DFT results

AgAu3Hf4Zr8 [I4/mmm] by SevenNet-l3i5 (machine-learned potential) => transverse elastic wave velocity in the polycrystal 1.692 km s⁻¹, Debye temperature (elastic) 204.1 K